Computed values

ZrMo2SiC4 in P3m1, (11-20) surface, 3.4 Å film by HSE06 (remark: doubtful: it includes the strain energy of another functional's geometry) => E<sub>surf</sub> 2.0 J m-2
AuGeP<sub>2</sub> in I-42d, no. 122, (110) surface plane, 7.8 Å film by optB88-vdW (remark: doubtful: it includes the strain energy of another functional's geometry) => E<sub>surf</sub> 0.7 J m-2
Zn<sub>2</sub>BeSe<sub>2</sub>Te in P3m1, no. 156, (11-20) surface plane, 4.0 Å film by HSE06 => E<sub>surf</sub> 0.3 J m-2
ZrNbSb in I4/mmm, (001) surface, 22.3 Å film by PBEsol => E<sub>surf</sub> 1.1 J m-2
AuBa<sub>2</sub>P in Fm-3m, no. 225, (110) surface plane, 11.0 Å film by HSE06 => E<sub>surf</sub> 0.5 J m-2
CuPt<sub>2</sub> in Cmcm, no. 63, (001) surface plane, 9.7 Å film by WC (remark: doubtful: it includes the strain energy of another functional's geometry) => E<sub>surf</sub> 2.2 J m-2
strontium disulfide in C2/c, no. 15, (010) surface plane, 6.7 Å film by PBEsol => E<sub>surf</sub> 0.8 J m-2
Ir<sub>5</sub>TiSc<sub>4</sub> in P4/mmm, no. 123, (110) surface plane, 6.5 Å film by r²SCAN+SOC (remark: doubtful: it includes the strain energy of another functional's geometry) => E<sub>surf</sub> 2.1 J m-2
CuAg<sub>8</sub> in P-1, no. 2, (001) surface plane, 18.3 Å film by HSE06 (remark: doubtful: it includes the strain energy of another functional's geometry) => E<sub>surf</sub> 0.9 J m-2
Tl<sub>2</sub>Li<sub>3</sub>Br<sub>5</sub> in C2/m, no. 12, (010) surface plane, 6.3 Å film by r²SCAN+SOC (remark: doubtful: it includes the strain energy of another functional's geometry) => E<sub>surf</sub> 0.2 J m-2
Co<sub>5</sub>Ta in Cmmm, no. 65, (100) surface plane, 7.1 Å film by HSE06 (remark: doubtful: it includes the strain energy of another functional's geometry) => E<sub>surf</sub> 1.8 J m-2
PtIrMg<sub>4</sub>Si<sub>2</sub> in P-6m2, no. 187, (11-20) surface plane, 8.4 Å film by LDA (remark: doubtful: it includes the strain energy of another functional's geometry) => E<sub>surf</sub> 1.5 J m-2